Calculated properties

cubic CdTe(110)/cubic AlP(110) heterostructure | r2SCAN+rVV10 with HSE06 band edges | valence offset (film less substrate) 0.30 eV | conduction offset (film less substrate) -0.67 eV